clinocervantite (diantimony tetroxide) / DD-r2SCANH with spin-orbit coupling / DD-r²SCANH E$_{g}$(min. direct) − E$_{g}$(fundamental): 0.08 eV
MoSb$_{2}$O$_{6}$ in P$\bar{1}$ / DD-r2SCANH with spin-orbit coupling / DD-r²SCANH E$_{g}$(min. direct) − E$_{g}$(fundamental): 0.00 eV
RbNaCdO$_{2}$ in I$\bar{4}$m2 / DD-r2SCANH with spin-orbit coupling / DD-r²SCANH E$_{g}$(min. direct) − E$_{g}$(fundamental): 0.10 eV
CsPF$_{6}$ (cesium hexafluorophosphate) in Pa$\bar{3}$ / DD-r2SCANH with spin-orbit coupling / DD-r²SCANH E$_{g}$(min. direct) − E$_{g}$(fundamental): 0.08 eV